Computed values

Within SOGGA, CuBSSe (I212121, No. 24) (remark: doubtful) is found to have a mean electron effective mass of 0.43 m_e.

Within DFT (LDA), Li2SiSe3 (Cmc21, No. 36) is found to have a mean electron effective mass of 0.49 m_e.

Na3Ba3AsSb2 (P-62m) was studied in MS0, where its mean electron effective mass equals 0.29 m_e.

Within DFT-PBEsol, Te3SeO8 (C2, No. 5) (remark: doubtful) is found to have a mean electron effective mass of 0.92 m_e.

BiBa2Li8Sb3 (Pm, No. 6) was studied in DFT-PBEsol (remark: doubtful), where its mean electron effective mass equals 0.38 m_e.

SrCdH4F8 (F222) was studied in MVS, where its mean electron effective mass equals 0.65 m_e.

Within r²SCAN+D3(BJ), a 2D slab of kermesite (antimony oxysulfide) (layer count 1) is found to have a mean electron effective mass of 0.82 m_e.

A 2D slab of ordered W0.5Mo0.5S1.5Se0.5 (C2/m, No. 12) (thickness of 2 layers) was studied in HSEsol, where its mean electron effective mass equals 0.41 m_e.

Within DFT-r2SCAN, GaMg2SbN4 (Pmc21, No. 26) is found to have a mean electron effective mass of 0.18 m_e.

Ca4GeTeSe4 (I4/m) was studied in DFT-r2SCAN, where its mean electron effective mass equals 0.13 m_e.

Within DFT (LDA), a 2D slab of MoSSe (R3m, No. 160) (layer count 1) is found to have a mean electron effective mass of 0.50 m_e.

Within DFT-r2SCAN, ordered Zn0.375Cd0.625S (Pm, No. 6) is found to have a mean electron effective mass of 0.17 m_e.

Within PBEsol+D3, CsClF2 (C2/m, No. 12) is found to have a mean electron effective mass of 1.48 m_e.

Within DFT-HSE06, Ta2YLaO8 (C2, No. 5) is found to have a mean electron effective mass of 1.20 m_e.

Zn5MgSe4Te2 (P31m, No. 157) was studied in DFT-r2SCAN, where its mean electron effective mass equals 0.15 m_e.

Within DFT-r2SCAN, CaMgTe2O8 (P-3m1) is found to have a mean electron effective mass of 0.44 m_e.

Within r²SCAN+SOC, Hf2Sr2PbBaS8 (Amm2, No. 38) (remark: doubtful) is found to have a mean electron effective mass of 0.27 m_e.

Within GAM, ordered AuInTe1.75Se0.25 (Cm, No. 8) is found to have a mean electron effective mass of 0.25 m_e.

A 2D slab of SnGeO3 (P21/c, No. 14) (layer count 1) was studied in DFT-r2SCAN, where its mean electron effective mass equals 0.68 m_e.

Within DFT-r2SCAN, Al4Au3AgO8 (Imm2, No. 44) is found to have a mean electron effective mass of 0.60 m_e.

AgCuBeCl4 (I-4, No. 82) was studied in M06-SX, where its mean electron effective mass equals 0.38 m_e.

A 2D slab of SbAt3 (R-3, No. 148) (layer count 1) was studied in HSE03, where its mean electron effective mass equals 0.24 m_e.

Within r²SCAN+D3(BJ), a 2D slab of InSbSe3 (Cmc21, No. 36) (thickness of 2 layers) is found to have a mean electron effective mass of 0.31 m_e.

Within DFT-HSE06, a 2D slab of CrLiBr4 (P2/m, No. 10) (layer count 1) is found to have a mean electron effective mass of 1.02 m_e.